Calculated properties

bixbyite In2O3 (space group Ia-3), Ag on In's site, charge -1, spin 1/2, on the In site with 6 O at a mean 2.19 Å, about C2 symmetry, nucleus: Ag with 6 O at 2.12 to 2.52 Å, part of the defect and with the most spin | DD-PBE0 on HSE06 geometries (remark: transition-metal guests' couplings missed their lab check; the orbital term is left out, and may be large) | isotropic ¹⁰⁷Ag hyperfine coupling a: 124 MHz | axial ¹⁰⁷Ag hyperfine coupling b (A∥ = a + 2b): 34.4 MHz
B4 zinc oxide, Ag_{Zn}-Ga_{Zn}, charge +1, spin 1/2, about C1 symmetry, nucleus: Ag with 4 O at 2.08 to 2.43 Å, part of the defect and with the most spin | r²SCAN on HSE06 geometries (remark: transition-metal guests' couplings missed their lab check; the orbital term is left out, and may be large) | isotropic ¹⁰⁷Ag hyperfine coupling a: 51.0 MHz | axial ¹⁰⁷Ag hyperfine coupling b (A∥ = a + 2b): 22.7 MHz